First-principles data

| compound | symmetry | functional | remark | ω_max(Γ) [cm⁻¹] |
|---|---|---|---|---|
| MgCrCo2B4 | Pmmm | PBEsol | without LO-TO splitting | 915 |